First-principles data

Calculations on RhMnNi2Se8 (C2/m) (at 2 GPa) with PBEsol (remark: not the ground state) yield a density of states within about 0.4 eV of the Fermi level of 0.448 states/eV per atom, a spin polarisation near the Fermi level of -4.40 % and a largest spin moment on one atom of 3.235 μB. With r2SCAN+rVV10, we obtain for orthorhombic CaO$_3$V a density of states within about 0.4 eV of the Fermi level of 0.394 states/eV per atom. Calculations on RuRh$_2$In$_3$ intermetallic (#139) ((001) in-plane biaxial strain of +2.25%) with TM yield a density of states within about 0.4 eV of the Fermi level of 0.364 states/eV per atom. With rVV10, we obtain for Hf$_4$Se$_7$Te (#156) a density of states within about 0.4 eV of the Fermi level of 0.197 states/eV per atom. Calculations on V$_2$FePt$_9$ intermetallic (#123) with HSE12 (remark: doubtful: the cell isn't fully relaxed) yield a density of states within about 0.4 eV of the Fermi level of 0.330 states/eV per atom, a spin polarisation near the Fermi level of -3.88 % and a largest spin moment on one atom of 3.937 μB. Calculations on ZrRuSi (Pnma) with LDA yield a density of states within about 0.4 eV of the Fermi level of 0.539 states/eV per atom. With PBEsol, we obtain for Ge$_6$Ni$_5$Pd$_3$Sn$_2$Sr$_4$ (#42) (keeping the Sr$_4$Pd$_3$Au$_5$Sn$_2$Ge$_6$ lattice) a density of states within about 0.4 eV of the Fermi level of 0.629 states/eV per atom. Calculations on Ni10SnSiSe4 (Cmmm) (-2.4% uniaxial strain along [001], other dimensions held) with rev-vdW-DF2 yield a density of states within about 0.4 eV of the Fermi level of 0.593 states/eV per atom, an energy relative to the unstrained cell of 4.316 meV/atom and a uniaxial stress, positive in tension of -4.210 GPa. With r2SCAN, we obtain for NiAgSn$_6$ intermetallic (#148) a density of states within about 0.4 eV of the Fermi level of 0.400 states/eV per atom. Calculations on Sr$_3$Nb$_2$TiO$_9$ (strontium niobium titanium oxide) (#164) with HSE06 yield a density of states within about 0.4 eV of the Fermi level of 0.189 states/eV per atom. With HSE06, we obtain for Nb2MoWSe10 (P-4m2) a density of states within about 0.4 eV of the Fermi level of 0.281 states/eV per atom. With HSE06, we obtain for V$_2$CrCo$_9$ intermetallic (#123) a density of states within about 0.4 eV of the Fermi level of 0.516 states/eV per atom. With HSEsol, we obtain for Ba3Sr3Ir3Al2Ga (Cm) (+1.6% uniaxial strain along [010]) a density of states within about 0.4 eV of the Fermi level of 0.658 states/eV per atom, an energy relative to the unstrained cell of 1.144 meV/atom and a uniaxial stress, positive in tension of 0.531 GPa. Calculations on C$_6$Ge$_3$Ta$_2$Ti (#156) with PBEsol yield a density of states within about 0.4 eV of the Fermi level of 0.301 states/eV per atom. With LDA, we obtain for Ta2W2S7Te (P3m1) a density of states within about 0.4 eV of the Fermi level of 0.416 states/eV per atom. With PBEsol, we obtain for YUO$_4$ (yttrium uranium oxide) (#141) (remark: doubtful) a density of states within about 0.4 eV of the Fermi level of 0.788 states/eV per atom and a spin polarisation near the Fermi level of 80.55 %. Calculations on BaCoC2O6 (R-3m) (spins ferromagnetic) with r2SCAN yield a density of states within about 0.4 eV of the Fermi level of 0.268 states/eV per atom, a spin polarisation near the Fermi level of -100 % and a largest spin moment on one atom of 2.641 μB. With r2SCAN+SOC, we obtain for Cu$_2$ZnGaTe$_4$ (copper zinc gallium telluride) (#5) a density of states within about 0.4 eV of the Fermi level of 0.420 states/eV per atom. Calculations on NbVN2 (Imm2) with MS2 yield a density of states within about 0.4 eV of the Fermi level of 0.182 states/eV per atom. With v2-sregTM, we obtain for Sr$_2$NiO$_4$ (strontium nickel oxide) (#139) (FM) a density of states within about 0.4 eV of the Fermi level of 0.870 states/eV per atom, a spin polarisation near the Fermi level of -12.83 % and a largest spin moment on one atom of 0.303 μB. With rSCAN, we obtain for Zr5Sb4 (P63/mcm) (-3% biaxial strain in the (11-20) plane) a density of states within about 0.4 eV of the Fermi level of 0.549 states/eV per atom. With vdW-DF-C09, we obtain for NbMo3Se6Te2 (Cm) a density of states within about 0.4 eV of the Fermi level of 0.333 states/eV per atom. Calculations on pyrochlore Lu$_2$O$_7$Ru$_2$ with PBEsol yield a density of states within about 0.4 eV of the Fermi level of 0.704 states/eV per atom, a spin polarisation near the Fermi level of -12.09 % and a largest spin moment on one atom of 0.292 μB. Calculations on NbO$_{12}$P$_6$ (#148) with rVV10 yield a density of states within about 0.4 eV of the Fermi level of 0.281 states/eV per atom. Calculations on La3Ni2O6 (I4/mmm) with BEEF-vdW yield a density of states within about 0.4 eV of the Fermi level of 0.477 states/eV per atom. Calculations on ZrMo2SnS8 (P2/m) (at 4 GPa) with SCAN+rVV10 yield a density of states within about 0.4 eV of the Fermi level of 0.293 states/eV per atom. With HSE12, we obtain for Ge$_3$La$_4$Li$_4$Si (#5) (keeping the La$_4$Zn$_4$SiGe$_3$ lattice) a density of states within about 0.4 eV of the Fermi level of 0.610 states/eV per atom. With r2SCAN, we obtain for FeCo$_3$Si$_2$ (iron cobalt silicide) (#8) (Cm-type order, 38% pairs of dissimilar atoms) (remark: doubtful: the cell isn't fully relaxed) a density of states within about 0.4 eV of the Fermi level of 0.421 states/eV per atom, a spin polarisation near the Fermi level of -17.00 %, a largest spin moment on one atom of 2.996 μB and an energy relative to the C2/m order with 47% unlike pairs of 77.47 meV/atom. Calculations on CrMnO$_8$Sb$_2$ (#65) with optPBE-vdW yield a density of states within about 0.4 eV of the Fermi level of 0.192 states/eV per atom, a spin polarisation near the Fermi level of 55.79 % and a largest spin moment on one atom of 3.510 μB. Calculations on MgIr$_2$Se$_6$ (magnesium iridium selenide) (#65) with MS1 yield a density of states within about 0.4 eV of the Fermi level of 0.785 states/eV per atom. With MS-B86bl, we obtain for Pt$_2$Ag$_5$Au$_5$ intermetallic (#47) (under uniaxial strain of +1% in the [010] direction) a density of states within about 0.4 eV of the Fermi level of 0.387 states/eV per atom. Calculations on ScMn$_2$Ga$_5$ intermetallic (#139) (spin polarisation off) with r2SCAN yield a density of states within about 0.4 eV of the Fermi level of 1.009 states/eV per atom.